{"compound": "gallium mononitride", "system": "Ge incorporated on the Ga sublattice paired with a Ga monovacancy (Ge_Ga–V_Ga), spin magnetic moments of 1 and 0 μB in charge states -1 and -2, respectively", "method": "HISS", "remark": "such barriers missed their lab check, and real ones can be far lower", "classical electron-capture energy barrier from the crossing of the configuration-coordinate curves, initial charge -1 [eV]": 0.32, "electron capture barrier from Marcus theory (initial charge state -1) [eV]": 0.36, "ΔE_b for h⁺ capture (Marcus), initial charge state -2 [eV]": 0.87}
{"compound": "alpha-aluminium oxide", "system": "vanadium incorporated on the Al sublattice, charge 0, spin 1, about C3 symmetry, nucleus: O with 4 Al at 1.85 to 1.97 Å, 3.89 Å from the atom with the most spin, mean of 3 alike", "method": "HSE06", "isotropic hyperfine parameter a for ¹⁷O [MHz]": -0.42, "electron–nuclear dipolar coupling constant T for ¹⁷O (A∥ = A_iso + 2T) [MHz]": -0.21, "¹⁷O quadrupolar coupling constant C_Q [MHz]": 2.33, "EFG asymmetry parameter η": 0.46, "atomic spin population (Voronoi partitioning) [electrons]": 0.000}
{"compound": "NiAl3", "space_group": "Pnma", "system": "cementite-type structure, axes c < a < b, in tension along [010], other stresses relaxed", "method": "r2SCAN", "true stress at 1% tensile strain [GPa]": 1.64, "true stress at 2.5% tensile strain [GPa]": 4.15, "true stress at 5% tensile strain [GPa]": 8.02, "true stress at 7.5% tensile strain [GPa]": 9.87, "true stress at 10% tensile strain [GPa]": 11.8}
{"compound": "diffusion of the interstitial F along the (114)[1-10] symmetric tilt grain boundary in C11b MoSi2", "method": "r2SCAN", "remark": "not checked against measurements; some host atoms leave their sites in the lowest form", "E_m along [1-10] [eV]": 2.02, "E_m along [22-1] [eV]": 2.02, "lowest-direction migration energy relative to bulk [eV]": 1.55, "migration barrier in the easiest direction minus the bulk's, plus the segregation energy [eV]": -1.72}
{"compound": "amorphous Ga2O3", "system": "H atom (neighbours Ga at 1.57 Å (which has 4 O); nearest O at 2.38 and 2.43 Å) at an O vacancy with one H 2.1 Å away (charge -1; as H on metal; the missing O was bonded to 3 Ga; the metals nearest to the vacant site are Ga at 1.4 Å, Ga at 1.6 Å, Ga at 2.2 Å, Ga at 3.2 Å and Ga at 3.6 Å)", "method": "r2SCAN", "remark": "such values missed their lab check, which had only other elements; a learned potential made the glass; metals trap two of the electrons", "²H quadrupolar coupling constant (C_Q) [MHz]": 0.079, "EFG asymmetry parameter η": 0.05}
{"compound": "Ru(10-10) with 6.5 Cl/nm² on the terrace", "system": "etch step *RuO2 + *Cl → RuO2Cl(g) (the Ru is an adatom, and takes Cl from the terrace), in-plane supercell area: 0.92 nm2", "method": "transition-state theory on rev-vdW-DF2//r2SCAN+rVV10", "remark": "not checked against measurements; its electronic state is in doubt; r2SCAN+rVV10's magnetism here may be an artefact; the products lie above the transition state", "log10 of the first-order rate constant k (s⁻¹) for crossing the barrier at 25 °C": 5.2, "log10 of the first-order rate constant k (s⁻¹) for crossing the barrier at 250 °C": 8.4, "log10 of the first-order rate constant k (s⁻¹) for crossing the barrier at 600 °C": 10.1}
{"compound": "amorphous In-Ga-Zn-O (In:Ga:Zn = 3:1:2)", "system": "Zn atom (bonded to 4 O; 2.64 Å from the defect) at interstitial H (charge -1; as a hydroxyl; nearest metals Zn at 2.6 Å, In at 2.8 Å, Ga at 2.8 Å, In at 2.8 Å and Zn at 2.9 Å)", "method": "r2SCAN", "remark": "such values missed their lab check; a learned potential made the glass; it may ionize in a larger cell; metals trap two of the electrons, and in HSE06 such forms are almost never as stable as charge +1", "zinc-67 quadrupolar coupling C_Q [MHz]": -27.7, "EFG asymmetry parameter η": 0.80}
{"compound": "amorphous In-Ga-Zn-O (In:Ga:Zn = 1:3:6)", "system": "O atom (bonded to 1 Ga and 3 Zn; 3.16 Å from the defect) at an O vacancy (charge +2; the missing O was bonded to 2 Ga and 1 Zn; nearest metals Ga at 2.0 Å, Zn at 2.5 Å, Zn at 3.1 Å, Ga at 3.2 Å and Zn at 3.4 Å)", "method": "LAK on r2SCAN geometries", "remark": "such values missed their lab check; a learned potential made the glass; includes a lasting rearrangement of the glass", "¹⁷O quadrupole coupling constant (C_Q) [MHz]": 3.40}
{"compound": "the reaction H2O2* → OOH* + H* on Ir(111) precovered with 2.5 Me-amd per nm²", "system": "1.61 nm² cell, Me-amd: N,N'-dimethylacetamidinate", "method": "harmonic transition-state theory on RPBE//rev-vdW-DF2", "remark": "any barrier to entering the layer is left out", "decadic logarithm of the reactive sticking coefficient at 300 °C in the absence of blocking by the layer": -4.6}
{"compound": "gas-phase silylation Ni(CH2CHCH2)Cp + Si2Cl6 → Ni(SiCl3)Cp + SiCl3CH2CHCH2", "method": "ωB97X-D3(BJ)", "singlet TS entropy with respect to the isolated reactants (step 1 of 2, 298 K, 1 bar) [J/(mol K)]": -206.0, "zero-point correction to the barrier measured from the separated reactants for step 1 of 2 on the singlet pathway [kJ/mol]": 6.4}
{"compound": "OH-terminated α-cristobalite SiO₂(101) with 4.9 single Si-OH groups per nm²", "system": "band of the Si-O stretch of OH bonded to Si (2 modes per cell) at the reacting site after the step Hf-O-H* + GaMe3 → Hf-O-GaMe2* + CH4 (earlier: HfCl4 binds at O-H and loses Cl as HCl, then H2O replaces the grafted group's Cl with OH, releasing HCl (three times)), slab model with a cell area of 1.6 nm²", "method": "r2SCAN+rVV10", "remark": "not checked against measurements; the product may have lower forms", "IR intensity per cell with the field normal to the surface [km/mol]": 120}
{"compound": "the reaction CH3CH2OH* → CH3CH2O* + H* on Rh(111) precovered with 3.0 PF3 per nm²", "system": "1.01 nm² cell", "method": "r2SCAN+rVV10//rev-vdW-DF2", "remark": "the same calculation in rev-vdW-DF2 missed its lab check on clean surfaces' barriers; the slab's lower magnetic state isn't used", "activation energy from the adsorbed reactant [eV]": 0.91, "E_TS − E(separately adsorbed products) [eV]": 1.19, "change in transition-state energy from the clean surface, with both energies relative to the gas [eV]": -0.06}
{"compound": "gaseous WCl2(OH)", "system": "name: dichloro(hydroxo)tungsten", "method": "G0W0@ωB97X-D3(BJ)//ωB97X-D3(BJ)", "remark": "not checked against measurements", "negative of the energy of occupied level 1 relative to vacuum, counted from the highest, degenerate levels grouped [eV]": 8.3, "negative of the energy of occupied level 2 relative to vacuum, counted from the highest, degenerate levels grouped [eV]": 8.4, "negative of the energy of occupied level 3 relative to vacuum, counted from the highest, degenerate levels grouped [eV]": 9.4, "negative of the energy of occupied level 4 relative to vacuum, counted from the highest, degenerate levels grouped [eV]": 11.9, "negative of the energy of occupied level 5 relative to vacuum, counted from the highest, degenerate levels grouped [eV]": 12.1, "negative of the energy of occupied level 6 relative to vacuum, counted from the highest, degenerate levels grouped [eV]": 12.4}
{"compound": "vacancy of O at the head-to-tail 90° domain wall on (011) in polar orthorhombic (Pca21) HfO2", "system": "a twin that exchanges b and c, by the operation (a,c,b), charge 0, defect at (0.25, 0.75, 0.25) of the non-polar parent's cell, O site 3-fold in one domain and 4-fold in the other, one defect per 74 Å² of wall", "method": "LDA on r2SCAN+rVV10 geometries", "remark": "not checked against measurements", "abs(ΔE) between the two domains [eV]": 0.243}
{"compound": "amorphous In-Ga-Zn oxide (In:Ga:Zn = 1:2:1)", "system": "Ga atom (bonded to 5 O; to 4 O without the defect; 3.11 Å from the defect) at interstitial H (charge -1; as a hydroxyl; nearest metals Ga at 2.3 Å, Ga at 2.3 Å, Zn at 2.8 Å, Zn at 3.0 Å and In at 3.0 Å)", "method": "HSE06 on r2SCAN geometries", "remark": "such values missed their lab check; a learned potential made the glass; metals trap two of the electrons, and in HSE06 such forms are almost never as stable as charge +1; includes a lasting rearrangement of the glass", "C_Q (e²qQ/h) of ⁷¹Ga [MHz]": -20.8}
{"compound": "titanium-doped Hf₀.₂₅Zr₀.₇₅O₂ in the polar Pca2_1 phase, Ti on 6.25% of cation sites", "system": "stress-free, Zr₂₃Hf₇Ti₂O₆₄ SQS supercell, one configuration", "method": "r2SCAN+rVV10", "effective coordination number of Ti": 5.8, "mean bond distance of Ti to its bonded neighbours [Å]": 2.010, "effective coordination number of Zr": 6.7, "mean bond distance of Zr to its bonded neighbours [Å]": 2.143, "effective coordination number of Hf": 6.8, "mean bond distance of Hf to its bonded neighbours [Å]": 2.130}
{"compound": "interstitial O near the interface of Al2SiO5 on GaN(0001)", "system": "4.6 Å into the amorphous Al2SiO5 from interface 2, the N face, (000-1), of GaN against Al2SiO5, bonded to 2 Al + 1 O at charge 0, bonded to 2 Al at charge -2, Fermi level at the VBM of GaN, against O2 molecules", "method": "HISS", "remark": "one site in one model; its depth differs with its charge; not checked against measurements", "defect formation energy in charge state -1 [eV]": 2.77}
{"compound": "hexagonal hafnium diboride", "space_group": "P6/mmm", "system": "Cl diffusing interstitially", "method": "r2SCAN", "remark": "not checked against measurements", "E_m (3D diffusion, without ZPE) [eV]": 1.10, "E_m (3D diffusion, with ZPE) [eV]": 1.07}
{"compound": "luzonite-type Ga₀.₇₅Al₀.₂₅As", "system": "Zn incorporated on the Ga sublattice (Zn_Ga), atomically ordered alloy, growth limit most favourable to defect formation, zinc and gallium chemical potentials of -0.22 and -0.68 eV, respectively, measured from the elements", "method": "r2SCAN with HSE06 band edges", "remark": "not checked against measurements", "energy of formation for net charge -1 with the electron chemical potential at the VBM [eV]": 0.68, "defect formation energy E^f for a mid-gap Fermi level [eV]": -0.16}
{"compound": "O₂ adsorbed on the bare (111) surface of Ge in a (2×2) adatom plus rest-atom reconstruction", "system": "coverage 0.60 per nm², reacted: 2 of its O on 1 Ge, inserted into a surface bond, and in the surface 1 Ge-Ge bond opened", "method": "rev-vdW-DF2//r2SCAN+rVV10", "remark": "the same calculation in r2SCAN+rVV10 missed its lab check; other products may be lower", "adsorption energy with surface reaction, referenced to the gas-phase molecule (exothermic negative) [eV]": -2.06}
{"compound": "cubic osmium monosilicide", "space_group": "Pm-3m", "system": "unsupported (110) film with a thickness of 3.95 nm, made, at 300 K, for charge transport in the [001] direction in a slab of 19 atomic planes", "method": "PBEsol + non-self-consistent spin-orbit coupling on rescaled r2SCAN geometries", "remark": "not checked against measurements", "ballistic conductance per unit width at E − E_F = -0.2 eV [G₀/nm]": 23.9, "ballistic conductance per unit width at E − E_F = -0.1 eV [G₀/nm]": 22.6, "ballistic conductance per unit width at E − E_F = +0.1 eV [G₀/nm]": 20.4, "ballistic conductance per unit width at E − E_F = +0.2 eV [G₀/nm]": 22.0}
{"compound": "(Y, Ta) co-doped BaZrO₃ perovskite (1 Y and 1 Ta on Zr sites per 8 f.u.)", "system": "most stable configuration found, cell and ions fully relaxed, P4/m symmetry", "method": "r2SCAN+rVV10", "remark": "not checked against measurements", "effective coordination number of Zr": 6, "greatest distance of any Zr atom from its ideal site [Å]": 0.00, "average Ta–ligand bond length [Å]": 2.001, "d_min of Ta bonds [Å]": 1.957, "effective coordination number of Ta": 5.9, "greatest distance of any Ta atom from its ideal site [Å]": 0.00}
{"compound": "amorphous In-Ga-Zn-O (In:Ga:Zn = 4:1:1)", "system": "O atom (bonded to 4 In; 3.06 Å from the defect) at an O vacancy (charge +2; the missing O was bonded to 3 In and 1 Ga; nearest metals Ga at 2.3 Å, In at 2.6 Å, In at 2.6 Å, In at 2.6 Å and Zn at 2.7 Å)", "method": "LAK on r2SCAN geometries", "remark": "such values missed their lab check; a learned potential made the glass", "¹⁷O quadrupole coupling constant (C_Q) [MHz]": -2.43}
{"compound": "fluorinated ZnO(10-10) (wurtzite) with F at 11.9 per nm²", "system": "C atom (bonded to O and 2 C; one of 2 alike) of intact adsorbed acetylacetone (enol), surface coverage 0.75 nm⁻²", "method": "r2SCAN ΔSCF on r2SCAN+rVV10 geometries", "remark": "its lab check passed, but had no case like this; the surface is metastable, as it has a lower form; at best metastable, as a reacted form is lower; a bond of the surface opens; less sure, as electrons probably drifted into a level that the hole pulls down", "C 1s binding energy (referenced to the vacuum level of the adsorbate-free surface, calibrated to one measured line) [eV]": 293.86}